Within BEEF-vdW on rev-vdW-DF2 geometries, an ordered monolayer of the sulfonic acid C12H26O3S (R-SO3H → RSO3* + H*, R = dodecyl, H* on a surface anion) on bare AlN(10-10) surface (molecules packed at 4.32 per nm², 2 to a cell) (remark: not checked against measurements) is found to have a reaction energy per molecule (from the uncoated surface and the gas, negative if favourable) of -4.84 eV.
the dissociation of adsorbed CHC(O)O into adsorbed CC(O)O and H on Ir(100) was studied in optB88-vdW//rev-vdW-DF2 (remark: not checked against measurements), where its reaction energy (each species adsorbed separately) equals 0.33 eV.
The ligand transfer O* + COF2 → O-COF* + F*, which hands F to a top Mg atom (originally bonded to 5 O) on bare MgO(100) surface (surface area of 1.41 nm² per cell) was studied in r2SCAN+rVV10, where its zero-point correction to the adsorption energy before reaction equals 0.03 eV and its zero-point correction to the reaction energy (from the separated reactants to the product) equals 0.03 eV.
Within PBE0-D3(BJ)/SMD//B3LYP-D4, Si–O bond cleavage in SiF3-OSiH3 (a cluster model of SiO2) by HF2⁻ in aqueous solution (1 extra explicit H2O, 1 M etchant, associative mechanism) (remark: this method missed its lab check; with so few waters the separated reactants lie too high, so the etchant seems too reactive) is found to have a Gibbs energy of the first intermediate relative to the separated reactants (adduct, 25 °C) of -17.4 kJ/mol, a Gibbs energy of the second transition state relative to the separated reactants (Si-O forms, 25 °C) of 8.8 kJ/mol, a Gibbs energy of the second intermediate relative to the separated reactants (adduct, 25 °C) of 0.5 kJ/mol, a Gibbs energy of the third transition state relative to the separated reactants (Si-O breaks and 2 H transfers, 25 °C) of 15.2 kJ/mol and a Gibbs energy of the product complex relative to the separated reactants (25 °C) of -21.4 kJ/mol.
a cluster of 4 Pd atoms on bare CoSi2(111) ending in Si-Co-Si (most stable configuration found, no reaction with the surface) was studied in r2SCAN+rVV10 (remark: this method missed its lab check), where its binding energy per atom against isolated adatoms (positive if bound) equals -0.47 eV, its energy to detach one atom as an isolated adatom equals 0.06 eV and its binding energy per atom against free atoms (positive if bound) equals 4.96 eV.
Ce-alloyed polar Pca2₁ Hf0.5Zr0.5O2 with Ce on 12.5% of cation sites (ε = 0% (biaxial), (111) film, Hf14Zr14Ce4O64 SQS supercell, uniform P reversal, oxygen moving across the cation planes via a Pbcm structure) was studied in HSE06 on r2SCAN+rVV10 geometries, where its calculated band gap (at the transition state) equals 3.83 eV.
Within HSE06 on r2SCAN geometries, an O atom (bonded to 2 In and 2 Ga; 2.52 Å from the defect) at an O vacancy (charge +2; the missing O was bonded to 2 In and 1 Ga; nearest metals Ga at 2.1 Å, In at 2.4 Å, In at 2.4 Å, In at 3.5 Å and Ga at 3.7 Å) in amorphous In-Ga-Zn oxide (In:Ga:Zn = 3:2:1) (remark: such values missed their lab check; a learned potential made the glass; the sign means little, as η is near 1) is found to have a quadrupole coupling C_Q of ¹⁷O of 2.39 MHz.
Within LAK on r2SCAN geometries, an H atom (neighbours Zn at 1.69 Å (which has 4 O), Ga at 1.88 Å (4 O); nearest O at 2.47 and 2.49 Å) at interstitial H (charge -1; as H on metal; nearest metals Zn at 1.7 Å, Ga at 1.9 Å, Zn at 2.4 Å, Ga at 2.5 Å and In at 3.4 Å) in amorphous In-Ga-Zn oxide (In:Ga:Zn = 1:2:1) (remark: such values missed their lab check, which had only other elements; a learned potential made the glass; usually not the lowest form at this charge) is found to have a quadrupole coupling C_Q of ²H of -0.039 MHz and a field-gradient asymmetry η of 0.89.
The reaction Mg-O + HF → Mg-F + H-O of one molecule with one Mg-O bond in amorphous CaMgSi2O6 (at one 1.91 Å bond picked for a low product, with the attacked Mg bonded to 5 O, and the leaving O to 1 Si, 1 Mg and 1 Ca at angles of 98° and 123° to the bond, in the product) was studied in r2SCAN+rVV10 (remark: a learned potential made the glass; other bonds change too; the molecule falls apart with no barrier; the attacked bond doesn't fully break), where its distance from the attacked Mg to the leaving O equals 2.01 Å, its distance from the attacked Mg to the molecule's F equals 2.04 Å, its distance from the molecule's F to the transferred H equals 2.89 Å and its distance from the leaving O to the transferred H equals 0.98 Å.
The band of the torsion of OH bonded to Hf (mixed with the Hf-O stretch of OH bonded to Hf; motion of the slab's own bonds; 2 modes per cell) at the reacting site before the step O-H* + MoF6 → O-MoF5* + HF on hydroxyl-terminated monoclinic HfO2(-111) with 2.3 terminal and 2.3 bridged OH per nm² (in-plane cell area of 1.3 nm²) was studied in DFT-PBEsol (remark: such values missed their lab check in r2SCAN+rVV10; other bonds also changed, which the equation doesn't show; less sure, as it couples to atoms that were held), where its harmonic wavenumber (intensity-weighted mean) equals 527 cm-1.
Within r2SCAN+rVV10//rev-vdW-DF2, the reaction MoCp2Cl2* + Al* → MoCp2Cl* + AlCl* on Mo(110) precovered with 14.3 Al per nm² (in-plane cell area 1.75 nm²) (remark: the same calculation in rev-vdW-DF2 missed its lab check on clean surfaces' barriers; the barrier may be too high, as the path starts above the reactants' lowest state; a lower path, on which other bonds change too, may exist; it binds differently on the clean surface; the clean surface's cell may differ in width) is found to have an energy of the transition state less that on the clean surface, both relative to the gas of 2.83 eV.
Within LAK on r2SCAN geometries, an O atom (of a hydroxyl; neighbours Zn at 2.01 Å (which has 3 O), In at 2.12 Å (5 O), In at 2.62 Å (7 O); H at 0.993 Å; 0.99 Å from the defect) at an O vacancy holding two H (charge +2; as one H on metal and a hydroxyl; the missing O was bonded to 1 In and 3 Zn; nearest metals Zn at 1.9 Å, Zn at 2.0 Å, In at 2.2 Å, Zn at 2.2 Å and Zn at 2.8 Å) in amorphous indium-zinc oxide (1:2 In:Zn) (remark: such values missed their lab check; a learned potential made the glass; the sign means little, as η is near 1) is found to have a quadrupole coupling C_Q of ¹⁷O of -4.82 MHz and a field-gradient asymmetry η of 0.96.